DFT results

r2SCAN+SOC predicts that HfPtPdCu in I$\bar{4}$m2 has a formation energy of -0.79 eV atom⁻¹.
HSE06 predicts that the (010) surface of Sc3Mn2PdGe3 in Amm2 (5.6 Å film) (remark: not the ground state; doubtful) has a WF of 3.59 eV.
HSE06 gives LaScO$_{2}$Se in Cmcm an a of 5.464 Å, a unit-cell parameter b of 12.24 Å, a c-axis length of 5.389 Å, a density of 5.433 g/cm³, an average nearest-neighbor distance of 2.344 Å and a Se–neighbour distance averaged over the 21 closest atoms of 3.570 Å.
HSE06 gives Ni substituting for Ir in MoIr3 in P63/mmc (1 in 18) (remark: doubtful: it includes the strain energy of another functional's geometry) a substitution energy of 0.83 eV.
HSE06 gives the (100) surface of HfPd5Cu2 in I4/mmm (8.0 Å film) a calculated band gap of 0.00 eV.
PET-OMat-S (machine-learned potential) predicts that Ag$_{2}$Cd$_{2}$Ga$_{2}$TeSe$_{5}$ in P1 has a mean atomic volume of 28.2 Å³ per atom.
PBEsol predicts that CdIn$_{2}$Sn$_{6}$ in Immm has a Sn–neighbour distance averaged over the 12 closest atoms of 3.311 Å.
r2SCAN predicts that a neutral In antisite on the Al site (InAl) in Sc$_{3}$InAl$_{2}$N$_{6}$ in P$\bar{3}$m1 (periodic cell with 48 atoms) has an average nearest-neighbor outward relaxation at the defect site of 0.109 Å and a maximum host-atom displacement of 0.110 Å.
r2SCAN gives a (11$\bar{2}$0)-oriented surface of Ba$_{2}$Zn$_{2}$O$_{2}$SeTe in P3m1 (d$_{slab}$ = 8.4 Å) a γ$_{surf}$ of 0.43 J m-2.
LDA predicts that Sc$_{2}$SiSe in Cmcm has a density of states within about 0.2 eV of the Fermi energy of 0.488 states/eV per atom.
SG4 predicts that ScZr$_{2}$Zn$_{3}$ in P4/mmm has a density of states within about 0.2 eV of the Fermi energy of 0.783 states/eV per atom.
SCAN gives Pb substituting for Ir in B2 IrAl in Pm-3m (1 in 16) a density of states within about 0.4 eV of the Fermi energy of 0.326 states/eV per atom.
LDA gives the (10-10) surface of TeO3 in R-3c (7.2 Å film) an E$_{vac}$ − E$_{CBM}$ of 7.62 eV.
PET-OMat-S (machine-learned potential) predicts that Rh$_{3}$Ni$_{2}$Pt$_{2}$ in Cmcm has a G$_{H}$ of 98.81 GPa, a VRH Young's modulus of 258.0 GPa, a highest phonon frequency at q = 0 for the cell used in the calculation of 230.0 cm-1, an E$_{mix}$ (ref. Rh$_{3}$Ni$_{4}$ and Rh$_{3}$Pt$_{4}$, both I4/mmm) of -34.66 meV per atom, a VRH Poisson's ratio of 0.306 and a speed of sound (longitudinal, polycrystalline) of 4.995 km s⁻¹.
HSE06 predicts that a (001)-oriented surface of GeSi$_{3}$ in Pmmn (H-passivated thin film, t = 10.9 Å) has an E$_{vac}$ − E$_{CBM}$ of 3.51 eV.
PBEsol gives a (10$\bar{1}$0)-oriented surface of Ni$_{2}$InGa$_{2}$ in P$\bar{3}$m1 (d$_{slab}$ = 11.0 Å) a density of states within about 0.2 eV of the Fermi energy of 0.462 states/eV per atom.
r2SCAN predicts that a (100)-oriented surface of Re$_{3}$Ru in Imm2 (d$_{slab}$ = 8.2 Å) has a density of states within about 0.2 eV of the Fermi energy of 0.701 states/eV per atom.
optB86b-vdW predicts that Mg$_{3}$IrAu$_{2}$ in P4/mmm has a calculated band gap of 0.00 eV.
WC gives a (110)-oriented surface of Sc$_{2}$TiAs$_{3}$ in I4/mmm (d$_{slab}$ = 10.6 Å) (remark: doubtful: it includes the strain energy of another functional's geometry) a γ$_{surf}$ of 0.74 J m-2.
PBEsol gives a (100)-oriented surface of TiTa$_{2}$W$_{2}$Mo$_{4}$ in C2/m (d$_{slab}$ = 12.8 Å) a calculated band gap of 0.00 eV.
vdW-DF3-opt1 predicts that a neutral C antisite on the Al site (CAl) in Zr$_{3}$W$_{3}$Al$_{2}$C$_{4}$ in P$\bar{3}$m1 (periodic cell with 48 atoms) has a density of states within about 0.4 eV of the Fermi energy of 0.412 states/eV per atom.
DD-r2SCANH gives Co substituting for Zn (CoZn) in ilmenite ZnSnO$_{3}$ (1-in-8 replacement) a calculated energy separation between the highest filled and lowest empty states of 3.554 eV, a net magnetic moment of the simulation cell (spin only) of 3 Bohr magnetons and a maximum site-projected spin moment of 2.775 Bohr magnetons.
Measurements on Sr3Al2O6 (Pa-3) find a band gap of 6.3 eV. HSEsol gives Sr3Al2O6 in I4/mmm a calculated largest gap near E$_{F}$ of 3.578 eV and a calculated energy separation between the highest filled and lowest empty states of 3.578 eV.
HSE06 predicts that S substituting for Se (SSe) (next to 3 Pd) in PtPd$_{2}$Te$_{4}$Se$_{2}$ in Cm (1-in-6 replacement) (remark: doubtful: it includes the strain energy of another functional's geometry) has a substitution energy of 0.29 eV.